With r2SCAN + T-matrix and Boltzmann transport, we obtain for manganese on a lattice site (Mn_Si) in c-Si (charge +1, 2 unpaired electrons, no free-carrier scattering) (remark: this method missed its lab check on dopants that give free carriers; leaves out scattering by the defect's spin or reorientation) a defect concentration at which κ_latt(300 K) is 10% below its defect-free value of 4.3e+18 cm⁻³ and a defect concentration at which κ_latt(300 K) is 50% below its defect-free value of 8e+19 cm⁻³. Calculations on the reaction H2Se(g) → SeH* + H* (dissociative adsorption) at the two atoms of one dimer (bare As and bare As) on bare GaAs(001)-c(4×4) (β structure) (the dimer is the middle one of its block, 1.28 nm² cell) with rev-vdW-DF2//r2SCAN+rVV10 (remark: not checked against measurements) yield an E_ads before reaction (negative = bound) of -0.21 eV and an energy change on going from the separated reactants to the product of 0.55 eV. With r2SCAN molecular dynamics, we obtain for one impact of a neutral 35 eV Ar atom on clean (100) surface of MgO (incident along the normal, aimed at a point 0.1 Å from the highest atom, which is O, on a line that passes 0.09 Å from O at the top and 0.10 Å from Mg 2.1 Å below the top, slab at 0 K, depths below the host's highest atom, negative above it) (remark: the total energy wasn't well conserved; one trajectory, not a mean) a kinetic energy carried by the projectile 1 fs into the trajectory of 35.03 eV, a kinetic energy carried by the projectile 6 fs into the trajectory of 34.92 eV, a kinetic energy carried by the projectile 11 fs into the trajectory of 33.75 eV, a kinetic energy carried by the projectile 16.3 fs into the trajectory of 26.55 eV, a kinetic energy carried by the projectile 19.9 fs into the trajectory of 17.16 eV and a kinetic energy carried by the projectile 23.9 fs into the trajectory of 9.06 eV. With harmonic transition-state theory on RPBE//rev-vdW-DF2, we obtain for the surface reaction [CH3][N]1[Si]2[N]([CH3])[C]12[CH3]* → cyclo[C(CH3)N(CH3)SiN(CH3)]* on the (0001) facet of Co (remark: an earlier saddle may be higher; further bonds break past the saddle) a log₁₀ of the forward rate constant k_f (s⁻¹) at 200 °C of -8.2, a log₁₀ of the forward rate constant k_f (s⁻¹) at 300 °C of -5.2, a log₁₀ of the forward rate constant k_f (s⁻¹) at 400 °C of -3.0 and a log10(k_−1/s⁻¹), reverse step, T = 300 °C of 10.3. With r2SCAN with a full core hole, we obtain for an O atom (neighbours Ga at 1.88 Å (which has 4 O), Zn at 1.98 Å (4 O), In at 2.12 Å (6 O)) in amorphous 4:1:1 indium-gallium-zinc oxide (defect-free, quenched sample 7, 1 eV broadening, energy scale calibrated to ZnO's measured peak) (remark: not checked against measurements; a learned potential made the glass) an O K-edge absorption cross section at the 1st of 3 peaks of 0.99 Mb, an O K-edge absorption cross section at the 2nd of 3 peaks of 1.02 Mb and an O K-edge XAS peak height (absolute cross section, 3rd of 3 peaks) of 0.42 Mb. With RPBE//rev-vdW-DF2, we obtain for the reaction Si2H6* → 2 SiH3* on Si-terminated PtSi(011) (axes b < a < c) precovered with 3.8 CH2CHCH2 per nm² (1.58 nm² cell) (remark: the barrier may be too high, as the path starts above the reactants' lowest state; the reactant is unbound in this method, so this means little) an activation energy from the adsorbed reactant of 1.70 eV. With HSE06 on r2SCAN geometries, we obtain for GaAlAs2:Si (P-4m2, [Si] = 6.8×10²⁰ cm⁻³, 3.12% of As sites) (ordered alloy, periodic array of neutral dopants, at the undoped r2SCAN lattice, no spin-orbit coupling) (remark: this method missed its lab check) an optical effective mass along c of the undoped host in the rigid-band approximation at the same hole concentration of 0.467 m0 and an optical effective mass in the plane normal to c of the pure host with the Fermi level rigidly shifted to give the same hole density of 0.471 m0. With TASK, we obtain for a W vacancy (V_W) close to the interface between amorphous HfO2 and the underlying monolayer WSe2 (3.2 Å into the monolayer WSe2 from interface 2, at a site bonded to 6 Se) (remark: one site in one model; the carrier is trapped on other atoms nearby; a broken-symmetry spin state; the same calculation in HSE06 missed its lab check) a (-1/-2) charge transition level above the VBM of monolayer WSe2 of 0.77 eV. With r2SCAN+rVV10//rev-vdW-DF2, we obtain for the reaction Ti(N(CH3)2)2Cl2* → Ti(N(CH3)2)2Cl* + Cl* on Si-terminated C54-TiSi2(111) precovered with 13.9 H per nm² (1.36 nm² cell) (remark: the same calculation in rev-vdW-DF2 missed its lab check on clean surfaces' barriers; the surface itself rearranges; may include a further rebuilding of the surface; it binds differently on the clean surface) a transition-state energy relative to that on the clean surface, both referenced to the gas phase of 1.29 eV. With r2SCAN molecular dynamics, we obtain for the recoil ejection of H from the surface of H-passivated Si0.5Ge0.5(100)-2×1 (one H on every dimer atom) after an uptake of 4.9 HCl/nm² (kick along the outward normal to the H atom, which has 1 H-Ge bond to the surface and lies 1.98 Å below the highest atom, 1.22 nm² cell at 0 K, one trajectory after a recoil of 3.443 eV) a pull-back force on H at 2.22 fs of 2.87 eV/Å, a pull-back force on H at 5.2 fs of 2.33 eV/Å, a pull-back force on H at 9.7 fs of 0.67 eV/Å, a pull-back force on H at 15.96 fs of 0.21 eV/Å, a pull-back force on H at 25.19 fs of 0.03 eV/Å and a pull-back force on H at 33.93 fs of 0.00 eV/Å. With r2SCAN with HSE06 band edges, we obtain for vanadium (V, which isn't a vacancy) on Ga's site in Ga3AlP4 (P-43m) (an ordered alloy) (remark: a further charge may be stable; this method missed its lab check) a most positive thermodynamically stable charge state of 1 e and a lowest thermodynamically stable charge state of -1 e. With r²SCAN, we obtain for oxygen incorporated interstitially at the coincidence phase boundary between (001)-oriented TiSi2 in the C54 structure and N-terminated, (111)-oriented TiN (most stable interstitial site, one solute atom per 1.38 nm², matched at 7:19 surface cells, rotated by 4.2°, TiN strained by -3.1% and -3.6%, with a the shortest axis and c the longest) (remark: not checked against measurements; an idealized interface, with no sites tried inside the TiN) a segregation energy relative to an interstitial site in bulk TiSi2 (negative = favourable) of -2.60 eV. Calculations on the gas-phase protolysis Mo((CH3)3CN)2Cl2 + HCOOH → Mo((CH3)3CN)2(HCOO)Cl + HCl with transition-state theory with Eckart tunneling on ωB97M-V//ωB97X-D3(BJ) (remark: this method missed its lab check on rates; a lower saddle may exist) yield a log10(k_∞/k_coll) at 100 °C of -9.3, a log10(k_∞/k_coll) at 200 °C of -8.6, a log10(k_∞/k_coll) at 300 °C of -8.1 and a log10(k_∞/k_coll) at 400 °C of -7.7. With HSE06, we obtain for manganese on the gallium site neighboring zinc on the gallium site (Mn_Ga–Zn_Ga) in wurtzite GaN (P6_3mc) (charge 0, spin 3/2, about Cs symmetry, nucleus: Zn with 4 N at 2.00 to 2.13 Å, part of the defect, 3.2 Å from the atom with the most spin) a ⁶⁷Zn electric quadrupole coupling e²qQ/h of 22.0 MHz, an asymmetry parameter η of 0.17, a spin-up minus spin-down electron count in the atom's Voronoi cell of 0.002 electrons, an atomic s spin population ρ_s (PAW sphere) of 0.003 electrons, a local p-channel spin population (PAW-sphere projection) of 0.001 electrons and a d-projected spin magnetization within the atom's PAW sphere of -0.003 electrons. With RPBE on r2SCAN geometries, we obtain for amorphous Ti37Al27C36 with one added Pt atom (relaxed from the largest voids, mean over sites) (remark: the same calculation in r2SCAN missed its lab check; a learned potential made the glass; an estimate, as the glass settled further at some sites; single hops understate the barrier to diffusion) a solution energy at the saddle point of the lowest-barrier hop, relative to bulk Pt of -0.66 eV. With r²SCAN, we obtain for zinc on the nickel site (Zn_Ni) in Ni2Al3 (P-3m1) a Zn Bader charge of -1.51 e, a Zn magnetic moment of 0 μ_B, a defect relaxation volume of 5.6 Å^3, a minimum Zn-Al distance of 2.50 Å and a minimum Zn-Ni distance of 2.68 Å. With r2SCAN+rVV10, we obtain for the etch step F(g) → F (on the site's own Ge), with none of the surface's bonds parted (the first reaction of F• near the Ge-Ge back bond of (*Ge)2GeF2; once the site has reacted with 1 F2) on Ge(111) with one F on each top Ge atom (1.25 nm² cell) (remark: an adsorbed atom starts beneath the surface; its electronic state is in doubt) a zero-point energy correction to the reaction energy, from separated reactants to product of 0.05 eV. Calculations on a free-standing ZrO2 slab (parent phase: polar orthorhombic Pca21, orientation: (001), cation layers: 6) (polar axis c, 1×2 cell, with 2 × (OH⁻ added on the positive face and H⁺ added on the negative face), doped with 2 Lu for Zr and 1 O vacancy per 53 Å² cell, dopants in the outermost cation layer at the polarization's negative face) with PBEsol on r2SCAN+rVV10 geometries (remark: not checked against measurements) yield a solution energy of Lu taking up bixbyite Lu2O3 and giving off monoclinic ZrO2 of -0.194 eV per Lu. With r²SCAN, we obtain for Al on In's site next to Si on In's site in bixbyite In2O3 (Ia-3) (charge +1, C1 symmetry, local vibrational mode: the 8th highest of 8 found about its light atoms, mostly of atoms other than the defect's Si and Al, in a phonon gap) (remark: the structure may be metastable in r2SCAN; the defect has a further local mode, which wasn't calculated; may lie within the host's longitudinal optical band) a mode kinetic energy fraction on O at 1.85 Å from the defect's Al of 0.14, a mode kinetic energy fraction on O at 1.96 Å from the defect's Al of 0.11, a mode kinetic energy fraction on O at 1.97 Å from the defect's Al of 0.09, a proportion of the vibrational mode's kinetic energy localised on the aluminum of the defect of 0.06, a mode kinetic energy fraction on O at 1.95 Å from the defect's Al of 0.06 and a mode kinetic energy fraction on O at 1.69 Å from the defect's Si of 0.04. With PBE0-D3(BJ)/SMD//B3LYP-D4, we obtain for HF2⁻-mediated Ge–Si bond scission in the SiGe model cluster GeH2(SiH3)-SiH3 in water (6 further explicit waters, etchant at 1 mol/L, direct path with no adduct) (remark: this method missed its lab check; ωB97M-V's barriers for Ge and SiGe are far above those from measured etch rates) a largest free energy barrier at 25 °C measured from the reactants or any preceding minimum of 166.0 kJ/mol and a log10 of the pseudo-first-order Eyring rate constant per bond in s⁻¹ at 25 °C and 1 mol/L etchant of -16.3. Calculations on Y on Al's site next to interstitial O in alpha-Al2O3 (R-3c) (in its lowest form at each charge) with HSE06 (remark: not checked against measurements) yield an ε(0/+) − E_v of 1.20 eV, a pressure derivative of the (+1/0) level position above the valence-band maximum of 6 meV/GPa and a pressure coefficient of the energy separation from the (+1/0) level up to the CBM of 45 meV/GPa. Calculations on the aqueous oxidation of the Si-Si bond of SiH2(NH2)-SiH3 (a cluster model of silicon-rich nitride) by HO2⁻ (3 further explicit waters, etchant at 1 mol/L, multistep oxidation) with LC-ωPBE-D3(BJ)/SMD//B3LYP-D4 (remark: this method missed its lab check) yield a free energy of the product complex with respect to the isolated reactants at 25 °C of -518.6 kJ/mol. Calculations on a Zn atom (bonded to 4 O at 1.89 to 2.44 Å) in amorphous In-Ga-Zn oxide (In:Ga:Zn = 1:2:1) (defect-free, quenched sample 6) with HSE06 on r2SCAN geometries (remark: such values missed their lab check; a learned potential made the glass) yield an electric quadrupole interaction constant C_Q(⁶⁷Zn) of 40.8 MHz. Calculations on gaseous RhF5 (name: rhodium pentafluoride) with binary-encounter-Bethe (BEB) theory on G0W0 levels//ωB97X-D3(BJ) (remark: not checked against measurements) yield a total ionization cross section at an incident electron energy of 200 eV of 9.74 Å², a total ionization cross section at an incident electron energy of 500 eV of 6.53 Å² and a total ionization cross section at an incident electron energy of 1000 eV of 4.18 Å². With HSE06, we obtain for interstitial C near the interface of Al2O3 on 4H-SiC(0001) (3.6 Å into the 4H-SiC from interface 2, the C face, (000-1), of 4H-SiC against Al2O3, bonded to 1 C + 3 Si at charge +2, bonded to 1 C + 3 Si at charge -2) (remark: one site in one model; includes a wider rearrangement of the stack; not converged with the cell's size; this method missed its lab check) an effective correlation energy U_eff at charge state +1 of -0.41 eV, an effective correlation energy U_eff at charge state 0 of 1.07 eV and an effective correlation energy U_eff at charge state -1 of 0.46 eV. With r2SCAN+rVV10, we obtain for the band of the O-H stretch of weakly hydrogen-bonded OH bonded to Hf and Si (one mode per cell) at the reacting site after the step O-HfCl3* + MeOH → O-HfCl2(OMe)* + HCl (earlier: HfCl4 binds at O-H and loses Cl as HCl) on α-cristobalite SiO2(101) slab bearing 4.9 single silanols (≡Si-OH) per square nanometer of surface (1.6 nm² cell) (remark: not checked against measurements; the product may have lower forms) an infrared band strength per cell for out-of-plane polarisation of 3.5 km/mol. Calculations on the F dopant at the O site of amorphous Ga-Zn-O with cation ratio Ga:Zn = 5:1 with DD-PBE0 (remark: a learned potential made the glass; not checked against measurements; the sites that gave a value needn't be typical) yield a site-to-site standard deviation of the oxygen vacancy filling energy (from ½F2, charge 0 → +1, E_F at the conduction band minimum) of 0.57 eV and a site-to-site standard deviation of the oxygen vacancy filling energy (from ½F2, charge +2 → +1, E_F at the conduction band minimum) of 0.47 eV. Calculations on heavily S-doped AlN (P6₃mc) at a doping level of 6.7×10²⁰ cm⁻³ (1.39% of N replaced) (periodic array of neutral dopants, at the undoped r2SCAN lattice, site symmetry m, no spin-orbit coupling) with r²SCAN (remark: not checked against measurements; one dopant per cell can't show mixed charge states) yield a number of delocalized host-band carriers per dopant atom of 0.00. With HSE06 on r2SCAN geometries, we obtain for CdTe (F-43m) with Li on 6.25% of the Cd sites (9.0×10²⁰ cm⁻³) (periodic array of neutral dopants, at the undoped r2SCAN+rVV10 lattice, no spin-orbit coupling) (remark: not checked against measurements) a doping-induced valence band edge shift (aligned at the host cores) of 0.061 eV, a Bloch spectral weight of the VB edge of 98 %, a fraction of the valence band edge state on lithium of 0.4 %, a host-core-aligned shift of the conduction band minimum (CBM) with doping of 0.174 eV, a fraction of spectral weight preserved at the conduction band edge of 96 % and a lithium character of the conduction band edge of 0.7 %. Calculations on an O atom (bonded to 2 In and 1 Ga; 2.78 Å from the defect) at interstitial H (charge -1; as H on metal; nearest metals Ga at 1.5 Å, In at 2.7 Å, Ga at 2.8 Å, Ga at 3.5 Å and Ga at 3.6 Å) in amorphous In-Ga-O with In:Ga = 1:2 with r²SCAN (remark: not checked against measurements; a learned potential made the glass; usually not the lowest form at this charge; includes a lasting rearrangement of the glass; without the cell's charged background, about 0.2 eV higher per unit of positive charge; with the core hole its sign may differ) yield an initial-state O 1s core-level binding energy shift relative to the O average in the defect-free film of -0.29 eV and an initial-state oxygen 1s core-electron binding energy minus that of the same atom without the defect of 0.19 eV. Calculations on the Si–N bond-breaking reaction between H3PO4 and SiF3-NHSiH3 (silicon nitride in the cluster approximation) under aqueous conditions (4 further explicit waters, etchant at 1 mol/L, associative path) with ωB97M-V/C-PCM//B3LYP-D4 (remark: this method missed its lab check; the change with temperature is unreliable; another path, with a much lower barrier, may be taken instead; ωB97M-V's Si-N barriers are far below those from measured etch rates) yield a log10 of the pseudo-first-order Eyring rate constant per bond in s⁻¹ at 80 °C and 1 mol/L etchant of 5.2 and a log10 of the pseudo-first-order Eyring rate constant per bond in s⁻¹ at 160 °C and 1 mol/L etchant of 6.5. With r2SCAN with HSE06 band edges, we obtain for nickel on the aluminum site (Ni_Al) in ordered In0.25Al0.75P (P-43m) (an ordered alloy) (remark: such peaks were too low in GaN; this method missed its lab check on levels) a peak emission energy E_em for electron capture at charge 0 (if radiative) of 1.19 eV.